Simulation summary

We ran r2SCAN on a Ga atom (bonded to 4 O; 2.52 Å from the defect) at interstitial H (charge +1; as a hydroxyl; nearest metals Ga at 2.5 Å, In at 2.6 Å, Ga at 2.6 Å, In at 2.6 Å and Ga at 2.7 Å) in non-crystalline In-Ga oxide of metal composition In:Ga = 1:5 (remark: such values missed their lab check; a learned potential made the glass) and found that its quadrupole coupling C_Q of ⁷¹Ga is 22.1 MHz and its field-gradient asymmetry η is 0.23.